Calculated properties

Formula, Case, Method, Remark, Indium-115 quadrupolar coupling C_Q [MHz]
a-InGaZnO4 model prepared by cooling at 270 K/ps, "In atom (bonded to 6 O at 2.09 to 2.19 Å), melt-quench model no. 7, without defects", r²SCAN with semicore states, "such values missed their lab check, which had only other elements; a learned potential made the glass; the sign means little, as η is near 1", 151